LaBiFe2O6 (space group R32) / DFT (PBEsol) / D(E) averaged from about 0.4 eV below to about 0.4 eV above E_F 0.579 states/eV per atom / spin polarization P close to the Fermi level -61.96 % / largest atomic spin magnetic moment 2.568 μ_B